Calculated properties

vdW-DF2 predicts that the PbSnSSe(010) surface in Cm (6.3 Å thin film) has an electron affinity (EA) of 4.29 eV.